MoS₄Zr (space group #164), neutral point defect Vac_S (site 3 of 4), supercell size: 48 atoms; HSEsol; DOS within ~0.4 eV of E_F: 0.207 states/eV per atom
SSnTe₃Zr, two-dimensional crystal; PBEsol; DOS within ~0.4 eV of E_F: 0.305 states/eV per atom
(101̄1)-oriented Ir₄Rh surface (space group #166), 4.7 Å thick; PET-OMat-S (machine-learned potential); surface energy γ: 2.60 J/m2
TaTi₅ (space group #189); r²SCAN+SOC; DOS within ~0.4 eV of E_F: 1.318 states/eV per atom
SrRh2Sn2 (space group P4/nmm), neutral Rh vacancy (5-fold site), 30-atom cell; SOGGA; DOS within ~0.4 eV of E_F: 0.580 states/eV per atom
(010)-oriented AsGaIn₂P₂ surface (space group #8), 6.1 Å thick; HSE03 (remark: doubtful: it includes the strain energy of another functional's geometry); surface energy γ: 0.68 J/m2
Cl₁₀K₄OW₂ (space group #139); r²SCAN; DOS within ~0.4 eV of E_F: 0.619 states/eV per atom
GaTi₂ (space group #63), point defect Hf_Ti (next to 4 Ga and 8 Ti), site fraction 1/24; PBEsol; energy of substitution: 0.45 eV
Al₂CoPt (space group #4); LDA; total magnetic moment per atom: 0.00 Bohr magnetons per atom
HfS₃TeZr (space group #8); r²SCAN+D3(BJ); average bond length from Te to its 3 closest atoms: 2.882 angstrom
MgSn3O4 (space group C2/m), sheet, 2 layers; MVS; calculated band gap: 1.64 eV
S₂Se₄Sn₂Zr (space group #12), two-dimensional crystal, 2-layer slab; LDA; electron affinity χ: 5.89 eV
Co4PtNi3 (space group R3m); PBEsol+DMFT; largest local d moment surviving at long times in the paramagnet: 1.193 μB; highest instantaneous on-site magnetic moment of the d electrons: 1.743 μB
(101̄0)-oriented CoCuRu surface (space group #164), 6.7 Å thick; r²SCAN; total magnetic moment per atom: 0.78 Bohr magnetons per atom
(100)-oriented Cu₄Pd₄Pt surface (space group #139), 8.0 Å thick; optPBE-vdW; DOS within ~0.2 eV of E_F: 1.123 states/eV per atom
Cr₁₆Ti₃V₅ (space group #215); MACE-MPA-0 (machine-learned potential); modulus of rigidity (Hill average): 67.17 GPa; aggregate Young's modulus Y (VRH): 179.9 GPa; frequency of the highest optical mode at Γ in the computed cell: 313.4 cm^-1; excess enthalpy over a mechanical mixture of Fd3̄m TiCr₂ and Fd3̄m VCr₂: -12.46 meV per atom; Poisson's ratio (Voigt–Reuss–Hill average): 0.339; longitudinal wave speed c_L in a polycrystal: 6.477 km/s
(112̄0)-oriented BaPt surface (space group #194), 7.5 Å thick; SCAN+rVV10; surface energy γ: 0.92 J/m2
chalcopyrite P₂SnZn; LDA+U; calculated widest band gap in the vicinity of the Fermi level: 0.873 eV; calculated energy separation between the highest filled and lowest empty states: 0.873 eV; vs measured: band gap 1.45 eV (chalcopyrite, 300 K, direct, undoped)
As₄Ca₄CsKRb₂ (space group #107); PET-OMAD-S (machine-learned potential); V/N: 34.1 A^3/atom
Er₂Mg (space group #139); HSE06; total magnetic moment per atom: 1.72 Bohr magnetons per atom
B₄NbTa₃ (space group #221); HSE06; DOS within ~0.4 eV of E_F: 0.148 states/eV per atom; modulus of rigidity (Hill average): 165.4 GPa; aggregate Young's modulus Y (VRH): 410.7 GPa; frequency of the highest optical mode at Γ in the computed cell: 606.8 cm^-1; excess enthalpy over a mechanical mixture of Fm3̄m TaB and Fm3̄m NbB: -0.894 meV per atom; Poisson's ratio (Voigt–Reuss–Hill average): 0.242
BaAuSn3 (space group I4mm), In substituting for Au, 1 in 5; HSE06; DOS within ~0.4 eV of E_F: 0.284 states/eV per atom
InNScZr₂ (space group #123), neutral point defect Vac_In, supercell size: 30 atoms; r²SCAN; mean outward displacement of first-shell atoms from the defect site: 0.004 angstrom; maximum host-atom displacement: 0.191 angstrom
Cl₆K₂MnNa (space group #87), neutral point defect Vac_Cl (2-fold site), 30-site supercell, all Δμ = 0 relative to the elemental phases; r²SCAN+rVV10 (remark: doubtful: it includes the strain energy of another functional's geometry); defect formation enthalpy ΔH_f: 1.64 eV